Simulation summary

rhombohedral Sc1 Se3 Si1 (R$\bar{3}$); r²SCAN and r²SCAN+rVV10; wavenumber of the highest-lying longitudinal polar phonon: 438 cm^-1
monoclinic CaV$_{2}$O$_{6}$ (calcium metavanadate) (C2/m); r²SCAN; wavenumber of the highest-lying longitudinal polar phonon: 984 cm^-1
Ag2InGaSe4 (I-4); r²SCAN and r²SCAN+rVV10; wavenumber of the highest-lying longitudinal polar phonon: 256 cm^-1
trigonal Cr1 O6 Sc1 Te1 (P$\bar{3}$1c); r²SCAN+U and HSE06; wavenumber of the highest-lying longitudinal polar phonon: 767 cm^-1